Calculated properties

Sn3PbSeS3 (P4/mmm) / DFT (r2SCAN) (remark: doubtful: the cell and its end members may not have kept one structure) / ΔH_mix relative to Sn₃PbSe₄ (Pm3̄m) and Sn₃PbS₄ (Pm3̄m) 12.11 meV per atom